First-principles data

[r2SCAN meta-GGA] LaVOTe2 in C2/m: V/N = 23 Å3/atom
[r2SCAN+rVV10] S1 Sb1 in P3̄m1, no. 164: bulk-to-shear modulus ratio = 1.80, speed of longitudinal sound waves = 3.45 km/s, transverse wave speed cT = 1.95 km/s, mean sound velocity vm = 2.17 km/s, ΘD = 218 K, lower limit of lattice thermal conductivity = 0.47 W m⁻¹ K⁻¹
[r2SCAN + spin-orbit coupling] Au1 Bi1 O1 S1 in P2₁, no. 4: SOC-induced valence-band spin splitting = 34 meV, VB spin-splitting coefficient α = 0.51 eV Å, spin-splitting energy ΔE (CB) = 85 meV, spin-splitting coefficient αCB = 0.56 eV Å
[r2SCAN meta-GGA] PbCuAsO4 in P-1: bulk-to-shear modulus ratio = 1.79, speed of longitudinal sound waves = 2.97 km/s, transverse wave speed cT = 1.68 km/s, mean sound velocity vm = 1.87 km/s, ΘD = 224 K, lower limit of lattice thermal conductivity = 0.57 W m⁻¹ K⁻¹
[r2SCAN+rVV10] Au1 Np1 Rb1 Se3 in Cmcm, no. 63: energy above the convex hull = 0.0 meV/atom, cohesive energy = 4.23 eV atom⁻¹, theoretical density = 7.52 g/cm3, heat of formation with spin-orbit effects included = -1.270 eV atom⁻¹
[r2SCAN+rVV10] Ba1 Cu1 La1 Se2 Te1 in Cmcm, no. 63: conduction-band effective mass along a = 0.38 mₑ, electron effective mass along the c axis = 0.90 mₑ, me*[010] = 1.2 mₑ
[r2SCAN meta-GGA] Al1 C2 Mn4 Zn1 in P6̄m2, no. 187: density of states at the Fermi energy = 0.37 per eV per atom
[r2SCAN meta-GGA] InGaSn in I4mm: DOS at EF with SOC = 0.41 per eV per atom
[r2SCAN meta-GGA] As4 Au1 La2 Pd3 in P4̄m2, no. 115: ε2^inter(3 eV) = 12, ε2^inter(5 eV) = 7.5
[r2SCAN meta-GGA] Sc2 Sn1 Y1 in P4/mmm, no. 123: shortest Sc–Sc distance = 3.27 Å, Y–Sn nearest-neighbor distance = 3.27 Å
[r2SCAN meta-GGA] C3 Sc3 V1 in Cmcm, no. 63 (remark: metallic, and in good metals electrons carry most of the heat): bulk-to-shear modulus ratio = 1.71, speed of longitudinal sound waves = 8.09 km/s, transverse wave speed cT = 4.64 km/s, mean sound velocity vm = 5.15 km/s, ΘD = 640 K, lower limit of lattice thermal conductivity = 1.7 W m⁻¹ K⁻¹
[r2SCAN shifted to the HSE06 gap] F1 Mn1 P1 in P1̄, no. 2: 589 nm refractive index for polarization 8° off the c-axis = 2.59, principal refractive index at 589 nm (23° from b) = 3.04, refractive index for 589 nm light polarised at an angle of 36° to the a-axis = 3.93
[r2SCAN+rVV10] Ba5 Sr1 Te6 in C2/m, no. 12: b-axis hole mass mh,b = 0.65 mₑ, hole mass along an axis tilted 12° from [101] = 0.66 mₑ, hole mass along an axis tilted 12° from [101̄] = 0.67 mₑ
[r2SCAN+rVV10] W3MoTe2Se6 in P-6m2: electron eff. mass (ab plane) = 0.45 mₑ, electron effective mass along the c axis = 1.8 mₑ
[r2SCAN+U] Bi1 Co1 O6 Pd1 in P3̄1c, no. 163: plasma frequency = 0.64 eV, root mean square (RMS) electron velocity on the Fermi surface = 1.51 ×10⁵ m/s, ρλ = 255 ×10⁻¹⁶ Ω m², ħω_p,min = 0.56 eV, largest principal plasma frequency = 0.78 eV, product of resistivity and electron mean free path along the most favourable axis = 200 ×10⁻¹⁶ Ω m²
[r2SCAN+rVV10] Y8BTe4Se3 in R-3m: per-atom electron population of the occupied Te(5p) states = 4.6, occupied Te 5p band centre relative to EF = -4.01 eV, per-atom electron population of the occupied Se(4p) states = 4.6, occupied Se 4p band centre relative to EF = -5.11 eV